{"compound": "CH3Cl adsorbed on Al-terminated Al3Ta(110)", "method": "optB88-vdW//rev-vdW-DF2", "remark": "the same calculation in rev-vdW-DF2 missed its lab check on binding energies", "harmonic Gibbs free energy of adsorption at 10 Pa and 200 °C [eV]": 0.65, "harmonic Gibbs free energy of adsorption at 10 Pa and 300 °C [eV]": 0.86, "harmonic Gibbs free energy of adsorption at 10 Pa and 400 °C [eV]": 1.05}
{"compound": "bare monoclinic HfO2(001)", "system": "F atom (in F5W; bonded to W, and to 2 Hf of the surface) of reacted WF6 (split into F5OW (with O from the slab, on Hf) and F (on Hf)), coverage 0.95 per nm²", "method": "r2SCAN ΔSCF on r2SCAN+rVV10 geometries", "remark": "its lab check passed, but had no case like this; the surface is metastable, as it has a lower form; other products may be lower", "F 1s core-level binding energy (CLBE, from the surface's pre-adsorption vacuum level, aligned to one measured peak) [eV]": 692.48}
{"compound": "ordered Hf0.5Zr0.5O2", "space_group": "Pc", "system": "O_i center, polar orthorhombic phase, Hf and Zr in alternate (001) planes, charge 0, at a 3-fold site of O, C1 symmetry, atom: the defect's O, with 1 O, 2 Hf and 2 Zr as neighbours", "method": "DFT-r2SCAN", "remark": "the structure may be metastable in r2SCAN", "on-site force constant along the stiffest axis (all other atoms fixed) [eV/Å²]": 34.0, "middle eigenvalue of the on-site force-constant matrix with all other atoms held fixed [eV/Å²]": 15.0, "minimum principal value of the onsite force-constant tensor Φii (all other atoms clamped) [eV/Å²]": 5.09}
{"compound": "heavily chlorine-doped SnO2 (P42/mnm) with 1.04% oxygen-site substitution (5.7×10²⁰ cm⁻³)", "system": "periodic array of neutral dopants, at the undoped r2SCAN lattice, site symmetry mm2, no spin-orbit coupling", "method": "TASK on r2SCAN geometries", "remark": "not checked against measurements; another form is close in energy, and other methods may prefer it", "doping-induced valence band edge shift (aligned at the host cores) [eV]": -0.015, "spectral weight retained by the valence band edge [%]": 97, "percentage contribution of chlorine to the valence band maximum (VBM) [%]": 0.3, "shift of the conduction band minimum on doping, referenced to the host atomic cores [eV]": -0.032, "CBM spectral weight [%]": 99, "Cl share of the CB edge [%]": 0.6}
{"compound": "underdense amorphous InGaZnO4 of density 4.75 g/cm³", "system": "In atom (bonded to 5 O; 3.54 Å from the defect) at an O vacancy (charge +2; the missing O was bonded to 2 In and 1 Zn; nearest metals In at 2.2 Å, Zn at 2.3 Å, In at 2.4 Å, Ga at 3.2 Å and In at 3.5 Å)", "method": "DFT-r2SCAN", "remark": "such values missed their lab check, which had only other elements; a learned potential made the glass; includes a lasting rearrangement of the glass", "¹¹⁵In quadrupolar coupling constant C_Q [MHz]": 358, "asymmetry parameter η of the electric field gradient tensor": 0.38}
{"compound": "Ruddlesden-Popper Sr4Hf3O10", "system": "stress-free, space group P21/c, the ideal Ruddlesden-Popper cell's axes a ≤ b, single domain at 0 K and fixed strain", "method": "r2SCAN+rVV10 with PBEsol's Born charges and ε∞", "remark": "not checked against measurements; the Ruddlesden-Popper cell can't hold tilts that may lower it", "large-signal permittivity along b over ±1 MV/cm": 28.0, "b-axis polarisation at 1 MV/cm relative to zero field [μC cm⁻²]": 2.39, "dielectric energy density at an applied field of 1 MV/cm in the b direction [J/cm³]": 1.20}
{"compound": "anatase TiO2", "space_group": "I4_1/amd", "system": "Nb_Ti center, with the pure elements as reservoirs", "method": "rev-vdW-DF2 with HSE06 band edges", "remark": "not checked against measurements", "defect formation energy with EF halfway between the VBM and CBM [eV]": -0.11, "defect charge state q (EF at midgap) [e]": 1}
{"compound": "cubic InAs", "space_group": "F-43m", "system": "Pt_In center", "method": "DD-RSH-CAM", "remark": "this method missed its lab check", "highest stable charge state [e]": 1, "lowest stable defect charge state [e]": 0.00}
{"compound": "otherwise clean Si(001)-(2×1) with one subsurface Ge atom directly below the reaction site", "system": "reaction SiH2Cl* → SiHCl* + H* (decomposition of an adsorbed fragment; the group's H moves to a surface Si atom that is three or more bonds from its site, and its Si atom bonds to a surface Si atom that is two bonds from its site) at the two atoms of one dimer (Si-SiH2Cl and Si-Cl), 2.36 nm² cell", "method": "transition-state theory on RPBE//r2SCAN+rVV10", "remark": "r2SCAN+rVV10 missed its lab check on barriers; a bare dimer is flat rather than buckled in some state; a lower path may exist; a spin crossing wasn't calculated; its electronic state is in doubt", "base-10 logarithm of the barrier-crossing rate constant in s⁻¹ at 400 °C": 4.5, "base-10 logarithm of the barrier-crossing rate constant in s⁻¹ at 600 °C": 6.4, "base-10 logarithm of the barrier-crossing rate constant in s⁻¹ at 800 °C": 7.6, "base-10 logarithm of the barrier-crossing rate constant in s⁻¹ at 1000 °C": 8.4}
{"compound": "non-crystalline In–Ga–Zn oxide with [In]:[Ga]:[Zn] = 2:2:1", "system": "O atom (bonded to 1 In and 2 Ga at 1.83 to 2.14 Å), defect-free, quenched sample 7", "method": "r2SCAN with semicore states", "remark": "such values missed their lab check; a learned potential made the glass; the sign means little, as η is near 1", "NQCC C_Q for ¹⁷O [MHz]": -5.07}
{"compound": "bare RuAl (110) substrate", "system": "surface Ru atom (bonded to 6 Al and 4 Ru, and to Ti of the adsorbate; 0.2 Å below the adsorbate-free surface's top heavy atom) beside intact adsorbed TiCl4, coverage 1.00 per nm²", "method": "PBEsol ΔSCF on r2SCAN+rVV10 geometries", "remark": "its lab check passed, but had no case like this; partly dissociated, with a bond stretched by over 18%; at best metastable, as a reacted form is lower", "ΔBE(Ru 3d5/2) vs. the substrate peak [eV]": 0.42}
{"compound": "reaction Ru(acac)3(g) → Ru(s) + 27/4 C(s) + 3 CO2(g) + 21/4 CH4(g)", "system": "acac: acetylacetonate", "method": "optB88-vdW//rev-vdW-DF2", "remark": "this method missed its lab check, putting depositions too far uphill", "reaction energy (electronic) [eV]": -4.30, "ΔG_rxn (200 °C, each gas at 1 bar) [eV]": -9.30, "ΔG_rxn (300 °C, each gas at 1 bar) [eV]": -10.24, "ΔG_rxn (400 °C, each gas at 1 bar) [eV]": -11.15}
{"compound": "*Ti(CH3)2 + *H → *Ti(CH3) + *CH4 over Si-terminated TiSi(210) (cell axes b < c < a)", "method": "harmonic transition-state theory on optB88-vdW//rev-vdW-DF2", "remark": "the same calculation in rev-vdW-DF2 missed its lab check on barriers; the saddle is only one stage's, and another may be higher; a lower minimum lies just before the saddle; DFT didn't follow the whole path", "log10 k_fwd (s⁻¹ per site, unit coverages) at 200 °C": 4.8, "log10 k_fwd (s⁻¹ per site, unit coverages) at 300 °C": 6.3, "log10 k_fwd (s⁻¹ per site, unit coverages) at 400 °C": 7.3}
{"compound": "H interstitial near the amorphous HfO2/amorphous InGaZnO4 interface", "system": "1.8 Å into the amorphous HfO2 from interface 1, bonded to 1 O at charge +1, bonded to 1 In + 1 Zn at charge -1, Fermi level at the VBM of amorphous InGaZnO4, against H2 molecules", "method": "DFT-HSE06", "remark": "one site in one model; not checked against measurements", "defect formation energy in charge state +1 [eV]": -3.48}
{"compound": "zinc-blende CdTe", "space_group": "F-43m", "system": "Au on Cd's site", "method": "r2SCAN+rVV10", "number of unpaired electrons (q = 0)": 1, "number of unpaired electrons (q = -1)": 0.0}
{"compound": "amorphous In-Zn oxide (In:Zn = 1:1)", "system": "In atom (bonded to 6 O at 2.17 to 2.28 Å), defect-free, quenched sample 2", "method": "HSE06 on r2SCAN geometries", "remark": "such values missed their lab check, which had only other elements; a learned potential made the glass", "¹¹⁵In quadrupolar coupling constant C_Q [MHz]": -149}
{"compound": "isolated AlN(10-10) slab of 6 cation planes built from the P6_3mc wurtzite phase", "system": "2×1 cell, with 2 HCl taken up on each face per 31 Å² cell", "method": "one-shot HSE06 on r2SCAN+rVV10 orbitals and geometries", "remark": "not checked against measurements; sensitive to the arrangement of H; the k-mesh can miss a band edge", "electron affinity from the bulk CBM, averaged over both surfaces [eV]": 3.39}
{"compound": "rubidium–rhodium neutral-atom pair in isolation", "system": "lowest electronic state found, the interaction energy over the bare nuclei's repulsion", "method": "scalar-relativistic r2SCAN", "remark": "not checked against measurements", "φ(r = 0.3 Å)": 0.126, "φ(r = 0.35 Å)": 0.0993, "φ(r = 0.4 Å)": 0.0807, "φ(r = 0.45 Å)": 0.0641, "φ(r = 0.5 Å)": 0.0510, "φ(r = 0.6 Å)": 0.0340}
{"compound": "adsorbate-free Cu2O(111)", "system": "reaction Cu* + Al(CH3)3(g) → [1 Al in Cu's place, with 2 CH3 adsorbed]* + Cu(CH3)(g) at a top Cu atom (originally bonded to 1 O), 1.24 nm² cell", "method": "rev-vdW-DF2//r2SCAN+rVV10", "remark": "not checked against measurements", "ΔE_conv [eV]": -1.51}
{"compound": "the gas-phase dissociative ionization e⁻ + InMe2(nPr) → InMe(nPr)⁺ + CH3 + 2 e⁻", "method": "r2SCAN-D4//ωB97X-D3(BJ)", "remark": "not checked against measurements", "thermodynamic threshold energy at 0 K [eV]": 8.12}
{"compound": "pristine W(110)", "system": "reaction C4H9* + NH3 → C4H10 + NH2* at a full inhibitor layer of butanethiol (bound by BuSH → C4H9* + S* + ½ H2; 2.7 per nm²), 1.48 nm² cell", "method": "rev-vdW-DF2//r2SCAN+rVV10", "remark": "r2SCAN+rVV10 missed its lab check on layers' densities and losses; includes a rearrangement of the surface", "reaction barrier from the adsorbed state [eV]": 0.96}
{"compound": "WO2I2 adsorbed on Si-terminated t-WSi2(112)", "method": "RPBE//rev-vdW-DF2", "remark": "the same calculation in rev-vdW-DF2 missed its lab check on binding energies; the surface itself rearranges; some starts fell apart, so it may be short-lived", "harmonic Gibbs free energy of adsorption at 10 Pa and 200 °C [eV]": -0.03, "harmonic Gibbs free energy of adsorption at 10 Pa and 300 °C [eV]": 0.27, "harmonic Gibbs free energy of adsorption at 10 Pa and 400 °C [eV]": 0.56}
{"compound": "the gas-phase dissociative electron attachment e⁻ + Si(nPr)Cl2 → Si(nPr)Cl⁻ + Cl", "method": "CCSD(T)//ωB97X-D3(BJ)", "remark": "not checked against measurements", "thermodynamic threshold energy at 0 K [eV]": 2.41}
{"compound": "hydroxylated m-ZrO2(-111) surface (4.5 bridging OH/nm²)", "system": "reaction [C5H13O2Si]* + HfCl4 → Cl* + [C5H13O2Si]HfCl3* at a full inhibitor layer of trimethoxy(propyl)silane (bound by Si(nPr)(OMe)3 + H* → SiC5H13O2* + CH4O; 2.3 per nm²), 1.33 nm² cell, gas at 10 Pa", "method": "transition-state theory on HSE06-D3(BJ)//r2SCAN+rVV10", "remark": "not checked against measurements; from a constrained structure, not a true saddle; the constraint may raise the top; with estimated vibrations", "common logarithm of the forward reaction rate coefficient (per second, from the adsorbed state) at 250 °C": 1.7}
{"compound": "one Pd atom on free-standing graphene with a divacancy whose 4 rim atoms are alternately substituted by N and O", "method": "RPBE on r2SCAN+rVV10 geometries", "remark": "not checked against measurements; may not be converged; leaving the opening costs more", "permeation barrier across the sheet, referenced to the lowest-energy site [eV]": 0.11}
{"compound": "a 2-atom Ag cluster on Al(111)", "system": "lowest form found, unreacted with the surface", "method": "RPBE", "remark": "the same calculation in r2SCAN+rVV10 missed its lab check", "average adatom–adatom binding energy per atom of the cluster, isolated-adatom reference (positive = attractive) [eV]": 0.09, "E_detach (one atom to an isolated adatom) [eV]": 0.18, "formation energy per atom with respect to bulk metal [eV]": 0.17, "mean adsorption energy per atom relative to free atoms (positive = exothermic) [eV]": 1.85}
{"compound": "charge-compensated Ta-doped monoclinic HfO2 (P21/c) with Ta on 12.5% of the metal sites and metal vacancies on 3.12% of the metal sites", "system": "stress-free, one quasi-random Hf27Ta4O64 cell", "method": "DFT (LDA)", "remark": "not checked against measurements", "smallest pseudocubic lattice constant [angstrom]": 5.035, "bpc (apc ≤ bpc ≤ cpc) [angstrom]": 5.128, "largest pseudocubic lattice parameter [angstrom]": 5.197}
{"compound": "β-Si3N4(0001) with 6.0 NH2/nm² and 6.0 NH/nm²", "system": "band of the umbrella of CH3 bonded to C (2 modes per cell) at the reacting site after the step N-H* + Hf(MeCp)2Me(OMe) → N-Hf(MeCp)2(OMe)* + CH4, 1.5 nm² cell", "method": "DFT-PBEsol", "remark": "not checked against measurements; the product may have lower forms; rough, from few k-points", "in-plane infrared intensity Ix + Iy per cell [km/mol]": 2.3}
{"compound": "gaseous HfMe(NMe2)2", "system": "name: bis(dimethylamido)(methyl)hafnium", "method": "ωB97X-D3(BJ)", "Hirshfeld charge of the hafnium atom [e]": 0.55, "Hirshfeld (stockholder) charge of the coordinated methyl group [e]": -0.24, "charge per NMe2 ligand (Hirshfeld) [e]": -0.15, "Hirshfeld spin population on the Hf atom": 0.92, "Hirshfeld spin population of the methyl group": 0.03, "Hirshfeld spin on each dimethylamide ligand": 0.02}
{"compound": "pristine Cu(111)", "system": "reaction Si(nBu)(OH)3 → Si(nBu)(OH)2* + OH* (Si(nBu)(OH)3 = butyltrihydroxysilane), 0.88 nm² cell, gas at 10 Pa", "method": "transition-state theory on r2SCAN+rVV10", "remark": "this method missed its lab check on sticking probabilities; crowded by its periodic images; the product can fall back, so it assumes a further step that takes 1 s; with estimated vibrations", "log10 of the net rate per site in s⁻¹ at 150 °C, ignoring competing reactions": -10.6, "log10 of the net rate per site in s⁻¹ at 250 °C, ignoring competing reactions": -11.4, "log10 of the net rate per site in s⁻¹ at 350 °C, ignoring competing reactions": -12.0, "log10 of the net rate per site in s⁻¹ at 450 °C, ignoring competing reactions": -12.4}
{"compound": "gaseous Co(CO)2(NO)(OH2)", "system": "name: aquadicarbonyl(nitrosyl)cobalt", "method": "ωB97X-D3(BJ)", "zero-point vibrational energy (ZPVE) [eV]": 1.299}
{"compound": "the gas-phase dissociation InH(OtBu) → InH + OtBu", "method": "PBE0-D3(BJ)//ωB97X-D3(BJ)", "remark": "not checked against measurements", "bond dissociation energy (BDE) at 0 K [eV]": 1.87}